DFT results

Crystal, Symmetry, Functional, E_f [eV/atom]
MgLuPd4In2, R-3m, MACE-MPA-0 (machine-learned potential), -0.8